{"formula": "wurtzite AlN", "sg": "P63mc", "xc": "r²SCAN", "static dielectric constant": 8, "experimental value": "static permittivity 8.9 (hexagonal, at 1 MHz)"}
{"formula": "TiRh3 intermetallic", "sg": "Pm-3m", "xc": "LAK", "lattice constant a [Å]": 3.879, "experimental value": "a = 3.821 Å (AuCu3 type)"}